First-principles data

[r2SCAN+U] Sr4FeO5 (#71): net magnetization = 0.00 μ_B/atom